First-principles data

With r²SCAN, we obtain for the (102) ScTaB4 surface in Immm a work function Φ of 4.1 eV.